{"compound": "Sc2Ti2Ir3", "space_group": "R-3m", "system": "+3% uniaxial strain along [1-100]", "method": "r²SCAN", "DOS within ~0.2 eV of E_F [states/eV per atom]": 0.375, "strain energy [meV per atom]": 8.376, "uniaxial stress σ (positive in tension) [GPa]": 5.123}
{"compound": "Fe₃Ni", "space_group": "Immm", "system": "external pressure of 2 GPa", "method": "rMS-RPBEl", "total magnetic moment per atom [μB/atom]": 2.2}
{"compound": "NbPt₃S₈", "space_group": "P3̄m1", "method": "rev-vdW-DF2", "mean atomic volume [A^3/atom]": 19}
{"compound": "Fe₄Ga₃Ge", "space_group": "R3", "method": "MACE-MPA-0 (machine-learned potential)", "bulk elastic modulus [GPa]": 137}